1. tetragonal Ag4CaIn8 (I4/mmm, No. 139): DFT-r2SCAN unscreened plasma energy of free electrons 5.27 eV, lowest plasmon 10.87 eV, plasmonic quality −ε1/ε2 at 633 nm 1.0, sunlight absorbed by an opaque piece 21 %, daylight through a 10 nm film 16 %, width of hyperbolic range 0.00 eV